ωB97M-V//ωB97X-D3(BJ) gives gaseous CoOCl2 (name: dichlorooxocobalt) an energy of the rearranged cation relative to the cation at the neutral geometry of -1.20 eV and an energy of the optimised anion relative to the vertically formed anion of -0.70 eV.

ωB97M-V//ωB97X-D3(BJ) gives gaseous Pd(OH) (name: hydroxopalladium) a contribution of palladium 4d atomic orbitals to the molecular orbital holding the excess electron in the relaxed anion of 56 %, a contribution of palladium 5s atomic orbitals to the molecular orbital holding the excess electron in the relaxed anion of 20 %, a contribution of oxygen 2p atomic orbitals to the molecular orbital holding the excess electron in the relaxed anion of 13 %, an excess-electron orbital weight outside the occupied free-atom shells (relaxed anion) of 11 % and an rms radius of the anion orbital holding the extra electron after geometry relaxation of 1.6 Å.

scalar-relativistic r2SCAN predicts that the Hg + Tl system (two neutral atoms in free space) (lowest-energy state found, μ > 0 for Tl(δ+) polarity) has a dipole moment at a separation of 1 Å of 0.16 D, a dipole moment at a separation of 1.1 Å of 0.35 D, a dipole moment at a separation of 1.2 Å of 0.29 D, a dipole moment at a separation of 1.3 Å of 0.35 D, a dipole moment at a separation of 1.4 Å of 0.32 D and a dipole moment at a separation of 1.5 Å of 0.25 D.

transition-state theory on ωB97M-V//r2SCAN+rVV10 predicts that bis(ethylcyclopentadienyl)ruthenium adsorbed on amorphous Si3N4 with 4.3 NH2 and 4.3 NH per nm² (1.16 nm² cell, gas at 10 Pa) (remark: not checked against measurements; crowded by its periodic images; one patch of a glass that a learned potential made; the slab has a lower form) has a log10 θ_mol,eq (fractional, non-reactive) at 250 °C of -4.5.

optB88-vdW//r2SCAN+rVV10 predicts that the reaction [C4H9O3P]H* + Ru(EtCp)(dmpd) → [C4H9O3P]Ru(EtCp)* + Hdmpd (Ru(EtCp)(dmpd) = (2,4-dimethylpentadienyl)(ethylcyclopentadienyl)ruthenium) at a full inhibitor layer of butylphosphonic acid (bound by BuPO3H2 → PC4H10O3* + ½ H2; 5.6 per nm²), less one molecule per cell, on pristine TiN(100) (1.78 nm² supercell) (remark: not checked against measurements; from a constrained structure, not a true saddle) has a saddle-point energy relative to the isolated reactants of 3.54 eV and a surface reaction barrier starting from the adsorbed state of 4.46 eV.

HSE06-D3(BJ)//r2SCAN+rVV10 gives the reaction O-H* + Ru(EtCp)2 → O-Ru(EtCp)* + EtCpH (Ru(EtCp)2 = bis(ethylcyclopentadienyl)ruthenium) at a full inhibitor layer of methanesulfonic acid (bound by MeSO3H + OH* → CH3SO3* + H2O; 3.4 per nm²), less one molecule per cell, on amorphous SiO2 with 4.1 OH per 100 Å² of surface (1.45 nm² supercell) (remark: not checked against measurements; from a constrained structure, not a true saddle; one patch of a glass that a learned potential made; the slab has a lower form) a saddle-point energy relative to the isolated reactants of 2.19 eV and a surface reaction barrier starting from the adsorbed state of 3.14 eV.

r²SCAN predicts that polar orthorhombic (space group No. 29) Hf0.5Zr0.5O2 co-substituted with Gd (6.25% of cation sites) and Sc (6.25% of cation sites) plus compensating O-site vacancies (3.12% of O sites) (zero stress, single Hf14Zr14Gd2Sc2O62 SQS, homogeneous polarization switching via Pbcm, O ions crossing the cation planes) (remark: the same calculation in r2SCAN+rVV10 missed its lab check; the polar phase is strongly distorted; real films switch at far lower fields) has an E_c (intrinsic, max. path slope, forward) of 21.5 MV/cm and an intrinsic E_c from the steepest slope of the path (backward) of 23.9 MV/cm.

RPBE//rev-vdW-DF2 gives cyclic surface species [C(CH(CH3)2)CH2CH2C(CH3)CHCH] on Ru(10-11) (remark: the same calculation in rev-vdW-DF2 missed its lab check; some starts fell apart, so it may be short-lived) an E_ad (negative = bound) of -0.48 eV and a ΔE_f [CH4(g)/H2(g) reference] of 9.69 eV.